Computed values

harmonic transition-state theory on optB88-vdW//rev-vdW-DF2 predicts that the reaction Mo((CH3)3CN)2* → Mo(CH3C(CH2)(CH3)N)((CH3)3CN)* + H* on Mo/Si-terminated tetragonal MoSi2(110) (remark: the same calculation in rev-vdW-DF2 missed its lab check on barriers) has a log10 kf(200 °C) in s⁻¹ of -3.1, a log10 kf(300 °C) in s⁻¹ of -0.3, a log10 kf(400 °C) in s⁻¹ of 1.6 and a log10 of the reverse rate coefficient in s⁻¹ per surface site at 300 °C, for unit coverages of the reacting species of 0.9.
r2SCAN+rVV10 predicts that a rearranged configuration of clean monoclinic ZrO₂(001) after HCl adsorption at 8.4 molecules/nm² (periodic surface cell, 1.07 nm² in area) (remark: a rebuilt layer, which a real surface needn't reach) has a shift of the vacuum level from the unmodified surface, relative to the potential deep in the slab of 0.98 eV.
r2SCAN+rVV10 gives an O atom (bonded to C; one of 2 alike) of intact adsorbed Co(CO)3(NO) on Ir(111) surface with a 1/4 ML (2×2) oxygen overlayer in fcc hollow sites (surface coverage 0.98 nm⁻²) (remark: partly dissociated, with a bond stretched by over 18%; at best metastable, as a reacted form is lower) an O-C bond distance of 1.14 Å and a height relative to the topmost heavy atom of the surface before adsorption of 2.5 Å.
HSE06 on r2SCAN geometries predicts that an O atom (bonded to 2 In and 1 Zn; to 3 In and 1 Zn without the defect; 3.48 Å from the defect) at an O vacancy (charge +2; the missing O was bonded to 2 In, 1 Ga and 1 Zn; nearest metals Ga at 1.6 Å, Zn at 2.1 Å, In at 2.6 Å, In at 2.8 Å and Zn at 3.4 Å) in amorphous 2:1:2 indium-gallium-zinc oxide (remark: such values missed their lab check; a learned potential made the glass) has a ¹⁷O quadrupole coupling constant (C_Q) of 5.87 MHz.
HSE06 on r2SCAN geometries predicts that a Ga atom (bonded to 6 O; 3.89 Å from the defect) at interstitial H (charge +1; as a hydroxyl; nearest metals Zn at 2.3 Å, In at 2.6 Å, Ga at 2.8 Å, Zn at 2.9 Å and Ga at 2.9 Å) in amorphous In-Ga-Zn oxide (In:Ga:Zn = 1:3:2) (remark: such values missed their lab check; a learned potential made the glass; includes a lasting rearrangement of the glass) has a C_Q (e²qQ/h) of ⁷¹Ga of 20.6 MHz.
rev-vdW-DF2 gives Al(CH₃)₃ on Ru(0001) + 3.1 Me-amd/nm² precoverage (1.59 nm² cell, Me-amd: N,N'-dimethylacetamidinate) (remark: this method missed its lab check on clean surfaces; a pose with a barely broken bond is lower; an adsorbed state may be short-lived; it may split as it lands; the clean surface's cell may differ in width; it binds differently on the clean surface) a ΔΔE_ads vs. clean surface (positive = weaker binding) of 1.39 eV.
harmonic transition-state theory on r2SCAN+rVV10//rev-vdW-DF2 predicts that the reaction Al(CH3)3* → Al(CH3)2* + CH3* on Al/Rh-terminated RhAl(110) precovered with 15.8 Al per nm² (1.01 nm² cell) (remark: the same calculation in rev-vdW-DF2 missed its lab check on clean surfaces' barriers; the surface itself rearranges) has a log10 kf(200 °C) in s⁻¹ of 11.7, a log10 kf(300 °C) in s⁻¹ of 11.9, a log10 kf(400 °C) in s⁻¹ of 12.1, a log10 of the reverse rate coefficient in s⁻¹ per surface site at 300 °C, for unit coverages of the reacting species of 10.2 and a log10 of the reactive uptake coefficient per gas-surface collision at T = 300 °C of 0.0.
PBEsol ΔSCF on r2SCAN+rVV10 geometries gives a surface Ti atom (bonded to 5 N, and to O of the adsorbate; level with the adsorbate-free surface's top heavy atom; one of 2 alike) beside reacted BuPO3H2 (split into C4H10O3P (on Ti) and H (on Ti)) on bare TiN (100) substrate (surface coverage 0.56 nm⁻²) (remark: its lab check passed, but had no case like this; its calibration, in a metal, may not carry over; other products may be lower) a binding energy of the Ti 2p3/2 photoemission line (zero at the Fermi level, calibrated using one measured line) of 455.21 eV.
PBEsol on r2SCAN+rVV10 geometries gives a freestanding (101)-oriented tetragonal ZrO₂ (P42/nmc) thin film with a thickness of 6 cation layers (indices on the 3.6×3.6×5.2 Å cell, (1×2) cell, no passivation, 2 La_Zr and 1 V_O per 91 Å² supercell, dopants in the top cation layer) (remark: the same calculation in r2SCAN+rVV10 missed its lab check; the doped film is only metastable with the dopants in the middle) an energy change on moving La from the middle of the film to the given site (negative if favorable) of -1.530 eV per La.
HSE06 on r2SCAN geometries gives an O atom (bonded to 4 In; 3.99 Å from the defect) at interstitial H (charge -1; as a hydroxyl; nearest metals Zn at 2.6 Å, Zn at 2.6 Å, In at 2.6 Å, In at 2.6 Å and Ga at 2.7 Å) in amorphous 5:1:3 indium-gallium-zinc oxide (remark: such values missed their lab check; a learned potential made the glass; metals trap two of the electrons, and in HSE06 such forms are almost never as stable as charge +1; includes a lasting rearrangement of the glass) a ¹⁷O quadrupole coupling constant (C_Q) of 2.62 MHz.
r2SCAN on HSE06 geometries predicts that a Si–Zr defect pair (SiHf–ZrHf) in Hf1 O2 (Pca2₁, No. 29) (charge -1, spin 1/2, about C1 symmetry, nucleus: Hf with 7 O at 2.11 to 2.25 Å, 3.28 Å from the atom with the most spin) (remark: the electron may be partly the host's own; the isotropic part lacks core polarization) has an A_iso(¹⁷⁷Hf) of 10.4 MHz and an axial part (A∥ − A_iso)/2 of the ¹⁷⁷Hf hyperfine tensor of 0.72 MHz.
r2SCAN+rVV10//rev-vdW-DF2 predicts that the reaction Ni(Me-amd)2* → Ni(Me-amd)* + Me-amd* on Al/Ni-terminated NiAl(110) precovered with 7.3 CH3 per nm² (1.64 nm² cell, Me-amd: N,N'-dimethylacetamidinate) (remark: the same calculation in rev-vdW-DF2 missed its lab check on clean surfaces' barriers; it binds differently on the clean surface) has a change in apparent activation energy relative to the clean surface, both measured from the gas phase of 1.79 eV.